hybrid DFT (HSE06) predicts that titanium on the scandium site (Ti_Sc) in intermetallic ScCuGa2 [P4/mmm] (1-in-8 replacement) has an electronic DOS in a window of about ±0.4 eV centered on the Fermi energy of 0.393 states/eV per atom.